Computed values

At the r²SCAN-D4/SMD//B3LYP-D4 with no outer waters level, the complex formation equilibrium C$_{6}$H$_{6}$O + [Hf(OH)$_{2}$(H$_{2}$O)$_{6}$]²⁺ ⇌ [Hf(C$_{6}$H$_{5}$O)(OH)(H$_{2}$O)$_{6}$]²⁺ + H$_{2}$O in aqueous medium (ligand, in any protonation state: phenolate) (remark: not checked against measurements, and ωB97M-V/SMD's mean absolute error on binding constants is 9.3 log units) shows a log_10 K (25 °C) of 0.5.

According to PBE0-D3(BJ)/SMD//B3LYP-D4 with 12 explicit outer waters, the aqueous equilibrium [Ge(OH)4] + C4H6O5 ⇌ [Ge(C4H5O5)(OH)3] + H2O (ligand, in any protonation state: L-malate) (remark: not checked against measurements, and ωB97M-V/SMD's mean absolute error on binding constants is 2.5 log units) has a log_10 K (25 °C) of 0.0.

According to r²SCAN-D4/SMD//B3LYP-D4 with no outer waters, the formation of [Zr(C$_{2}$H$_{3}$O$_{3}$)(OH)(H$_{2}$O)$_{5}$]²⁺ from [Zr(OH)$_{2}$(H$_{2}$O)$_{6}$]²⁺ and C$_{2}$H$_{4}$O$_{3}$ with release of 2 H$_{2}$O in aqueous solution (ligand, in any protonation state: glycolate) (remark: not checked against measurements, and ωB97M-V/SMD's mean absolute error on binding constants is 9.3 log units) has a log_10 K (25 °C) of 4.3.

At the PBE0-D3(BJ)/SMD//B3LYP-D4 with no outer waters level, the reaction [TaO(OH)$_{3}$(H$_{2}$O)$_{2}$] + C$_{7}$H$_{6}$O$_{3}$ ⇌ [Ta(C$_{7}$H$_{4}$O$_{3}$)(OH)$_{3}$(H$_{2}$O)] + 2 H$_{2}$O in aqueous solution (ligand, in any protonation state: salicylate) (remark: not checked against measurements, and ωB97M-V/SMD's mean absolute error on binding constants is 9.3 log units) shows a log_10 K (25 °C) of 8.3.